Simulation summary

## Ti₂HfSr₃O₉ [No. 123], lanthanum at the strontium position (site 2 of 2), 1-in-6 replacement
PBE results
remark: doubtful: the moment doesn't fit the electron count, so bands are partly filled on this k-mesh
net spin magnetisation per cell: 0.684 Bohr magnetons
max. atomic spin moment m_s: 0.149 Bohr magnetons

## ordered Nb₀.₂₅Ta₀.₇₅O₂ [No. 12]
PBE results
DOS within ~0.4 eV of E_F: 0.409 states/eV per atom

## Si₂GeN₄ [No. 11]
MACE-MPA-0+D3(BJ) (machine-learned potential) results
volume per atom: 11.1 Å³ per atom

## Cu₅Ir [No. 12]
PBEsol results
E_f: 0.07 eV per atom

## GeSi2O6 [C2], Sb substituting for Ge, 1 in 4
PBEsol results
net spin magnetisation per cell: 1 Bohr magnetons
max. atomic spin moment m_s: 0.179 Bohr magnetons

## Al₂CS [No. 160], (112̄0) surface, thickness t = 5.2 Å
LDA results
remark: doubtful: it includes the strain energy of another functional's geometry
surface energy per unit area: 1.55 J/m²

## Sc2GaAlO6 [R3], Ge substituting for Ga, 1 in 4
revPBE results
remark: doubtful: it includes the strain energy of another functional's geometry
substitutional energy: 2.40 eV

## ordered Ba₀.₂₅Sr₀.₇₅SnO₂ [No. 1]
PBEsol results
electron effective mass: 0.70 mₑ

## SnZnPt₆ [No. 123], gallium at the zinc position, 1-in-4 replacement
PBEsol results
remark: doubtful: it includes the strain energy of another functional's geometry
substitutional energy: -0.35 eV

## Sr2CuWO6 [I4/m]
TPSS results
remark: doubtful: it includes the strain energy of another functional's geometry
E_f: -2.26 eV per atom

## Ge₁₁Si [No. 1], neutral vacant germanium site (site 2 of 11), 24-atom supercell
LDA results
net spin magnetisation per cell: 0.001 Bohr magnetons
max. atomic spin moment m_s: 0.000 Bohr magnetons

## marcasite ferrous disulfide [No. 58], (0 1 0) surface, thickness t = 10.8 Å
PET-OMAD-S (machine-learned potential) results
surface energy per unit area: 1.41 J/m²